Calculated properties

[transition-state theory on optB88-vdW//r2SCAN+rVV10 (no better than guessing on published processes)] pristine TiN(100) against an amorphous SiO2 surface carrying 4.1 OH groups per nm², initial uptake of WF6 with no inhibitor, precursor pressure at the surface 10 Pa (remark: r2SCAN+rVV10 missed its lab check on sticking probabilities; first steps on ideal surfaces, not a film's selectivity; one patch of a glass that a learned potential made; the slab has a lower form; this approach missed its lab check on selectivity; uptake on TiN(100) may be too high): base-10 logarithm of the TiN(100)-to-SiO2 uptake rate ratio at 250 °C = 6.3, base-10 logarithm of the TiN(100)-to-SiO2 uptake rate ratio at 400 °C = 6.0, base-10 logarithm of the TiN(100)-to-SiO2 uptake rate ratio at 550 °C = 5.8